First-principles data

At the SevenNet-l3i5 (machine-learned potential) level, Ag3Pt in Pm-3m shows a ΔH_f of 0.01 eV atom⁻¹.
According to PBEsol, N substituting for O in CaSeO4 in I41/a (1 in 16) has a substitution energy E_sub of 4.66 eV.